Simulation summary

With LDA (VWN), we obtain for Hf4BC3 (Pm-3m) (uniaxial strain ∥ [111]: +0.8%) a density of states within about 0.2 eV of the Fermi level of 0.268 states/eV per atom.
Calculations on Hf2CN (C2/m) (at 1.5 gigapascals) with LAK yield a density of states within about 0.2 eV of the Fermi level of 0.205 states/eV per atom.
Calculations on Au7Ni2 (P-31m) (uniaxial strain ∥ [1-100]: -0.5%) with HSE06 yield a density of states within about 0.2 eV of the Fermi level of 0.386 states/eV per atom, an energy relative to the unstrained cell of 0.150 meV/atom and a uniaxial stress, positive in tension of -0.543 GPa.
Calculations on VMoSe4 (Cm) with HSE06+D3(BJ) yield a density of states within about 0.2 eV of the Fermi level of 0.329 states/eV per atom.
Calculations on WRu4Ag3 (I4/mmm) with optB88-vdW yield a density of states within about 0.2 eV of the Fermi level of 1.279 states/eV per atom.
Calculations on K2VCl5Br (I4mm) with PBEsol yield a density of states within about 0.2 eV of the Fermi level of 0.696 states/eV per atom, a spin polarisation near the Fermi level of 100 % and a largest spin moment on one atom of 1.001 μB.
With HSE06, we obtain for Cs2CuTe2 (C2/m) (in the Cs2PdTe2 lattice) a density of states within about 0.2 eV of the Fermi level of 0.284 states/eV per atom.
With PBEsol+SOC, we obtain for Fe2Ga2Se5 (P-3m1) (remark: not the ground state) a density of states within about 0.2 eV of the Fermi level of 0.991 states/eV per atom, a largest spin moment on one atom of 3.189 μB and a largest orbital moment on one atom, in size of 0.154 μB.
Calculations on Cu2AuGaSe4 (I-42m) (-2% (100) biaxial strain) with LDA (remark: doubtful: the average over energy may be far from the value at the Fermi level itself, and can even change the other way) yield a density of states within about 0.2 eV of the Fermi level of 0.590 states/eV per atom.
Calculations on TiCoGe (P-62m) (at 10 gigapascals) with PBEsol yield a density of states within about 0.2 eV of the Fermi level of 0.782 states/eV per atom and a largest spin moment on one atom of 0.000 μB.
Calculations on Nb4Ta3Mo2 (P-3m1) (at 6 gigapascals) with r²SCAN (remark: doubtful) yield a density of states within about 0.2 eV of the Fermi level of 0.938 states/eV per atom.
Calculations on L21 TiRu2Si (uniaxial strain ∥ [110]: +1%) with AM05+SOC yield a density of states within about 0.2 eV of the Fermi level of 0.035 states/eV per atom.
Calculations on ScNi2Pt2Au (Imm2) (+2.4% biaxial strain in the (001) plane, other dimensions held) with PBEsol yield a density of states within about 0.2 eV of the Fermi level of 0.886 states/eV per atom, an energy relative to the unstrained cell of 22.06 meV/atom and a mean in-plane stress, positive in tension of 9.373 GPa.
Calculations on ZrTa5C4 (P3m1) with r²SCAN yield a density of states within about 0.2 eV of the Fermi level of 0.540 states/eV per atom.
With r²SCAN, we obtain for V5RhGa2 (P-4m2) a density of states within about 0.2 eV of the Fermi level of 0.556 states/eV per atom.
With vdW-DF-cx, we obtain for D019 WIr3 (+1.6% (11-20) biaxial strain) a density of states within about 0.2 eV of the Fermi level of 0.566 states/eV per atom.
Calculations on CoPt2Pd3 (R32) with rev-vdW-DF2 yield a density of states within about 0.2 eV of the Fermi level of 1.474 states/eV per atom, a spin polarisation near the Fermi level of -50.30 % and a largest spin moment on one atom of 2.054 μB.
Calculations on Pt5Ni3 (I-4m2) with PBEsol yield a density of states within about 0.2 eV of the Fermi level of 1.650 states/eV per atom, a spin polarisation near the Fermi level of -38.83 % and a largest spin moment on one atom of 0.678 μB.
Calculations on Hf4VCN4 (I4mm) with r²SCAN (remark: doubtful: the run may have ended in a false, metastable or unconverged electronic or spin state) yield a density of states within about 0.2 eV of the Fermi level of 0.449 states/eV per atom and a largest spin moment on one atom of 0.000 μB.
With PBEsol, we obtain for 1T-palladium diselenide (P-3m1) (uniaxial strain ∥ [1-100]: +1%) a density of states within about 0.2 eV of the Fermi level of 0.409 states/eV per atom, a mean Fermi velocity of 5.695 10⁵ m/s, an energy relative to the unstrained cell of 0.409 meV/atom and a uniaxial stress, positive in tension of 0.920 GPa.
Calculations on MnGaAl2 (I4/mmm) with HSE12s yield a density of states within about 0.2 eV of the Fermi level of 0.361 states/eV per atom, a spin polarisation near the Fermi level of -15.32 % and a largest spin moment on one atom of 4.381 μB.
Calculations on CoIr2In3 (P-3m1) (in the CoNi2In3 lattice) with LDA yield a density of states within about 0.2 eV of the Fermi level of 0.549 states/eV per atom, a spin polarisation near the Fermi level of 27.63 % and a largest spin moment on one atom of 0.395 μB.
Calculations on ordered LaGe0.25Si0.75 (Pmm2) (-1.5% (001) biaxial strain) with HSE06 yield a density of states within about 0.2 eV of the Fermi level of 0.689 states/eV per atom, an energy relative to the unstrained cell of 5.960 meV/atom and a mean in-plane stress, positive in tension of -2.448 GPa.
Calculations on Sc5HfLi4 (P4/mmm) (on the lattice of Sc5HfCu4) with MGGAC yield a density of states within about 0.2 eV of the Fermi level of 1.120 states/eV per atom.
Calculations on Hf6SnBi2 (P-62m) (uniaxial strain ∥ [0001]: +1.5%) with r²SCAN yield a density of states within about 0.2 eV of the Fermi level of 0.345 states/eV per atom, an energy relative to the unstrained cell of 1.665 meV/atom and a uniaxial stress, positive in tension of 1.640 GPa.
Calculations on Pt2Sn3 (P21/m) with HSE06 yield a density of states within about 0.2 eV of the Fermi level of 0.263 states/eV per atom.
Calculations on Nb2Si2CGe3 (Cmm2) (on the lattice of Pb2Si2CGe3) with HSE06 yield a density of states within about 0.2 eV of the Fermi level of 0.481 states/eV per atom.
Calculations on Sc5Co4In (P4/mmm) with r²SCAN yield a density of states within about 0.2 eV of the Fermi level of 0.338 states/eV per atom, a spin polarisation near the Fermi level of 17.54 %, a shear modulus (Hill average) of 59.73 GPa, a Young's modulus (Hill average) of 147.3 GPa, an elastic constant C11 of 184.0 GPa and an elastic constant C12 of 36.03 GPa.
With HSEsol, we obtain for Ti4InN2S (P-6m2) (-1.2% (11-20) biaxial strain) a density of states within about 0.2 eV of the Fermi level of 0.370 states/eV per atom, an energy relative to the unstrained cell of 4.608 meV/atom and a mean in-plane stress, positive in tension of -4.909 GPa.
Calculations on Nb5MnPt4 (P4/mmm) (in the Nb5MnRh4 lattice) with LDA yield a density of states within about 0.2 eV of the Fermi level of 0.907 states/eV per atom.
Calculations on Ta2Ag (Fmmm) with r²SCAN yield a density of states within about 0.2 eV of the Fermi level of 0.629 states/eV per atom and a mean Fermi velocity of 4.662 10⁵ m/s.
Calculations on La6LuGaO (F-43m) with LAK yield a density of states within about 0.2 eV of the Fermi level of 0.918 states/eV per atom.